amorphous SiO$_2$ surface at a coverage of 4.1 OH per nm², Sn atom (in Cl2Sn; bonded to 2 Cl, and to 2 O of the surface) of the adsorbed product of the step O-H* + O-SnCl3* → (O)2SnCl2* + HCl (earlier: SnCl4 binds at O-H and loses Cl as HCl), 0.69 nm⁻² coverage
functional: r2SCAN ΔSCF on r2SCAN+rVV10 geometries
remark: not checked against measurements; one small patch, and a learned potential made the glass; the surface is metastable, as it has a lower form; the product may have lower forms
core-level Sn 3d5/2 binding-energy shift (relative to Sn bonded to 4 Cl in gaseous SnCl4): -0.92 eV
initial-state part of the Sn 3d5/2 shift (relative to Sn bonded to 4 Cl in gaseous SnCl4): -0.43 eV
final-state (screening) part of the Sn 3d5/2 shift (relative to Sn bonded to 4 Cl in gaseous SnCl4): -0.49 eV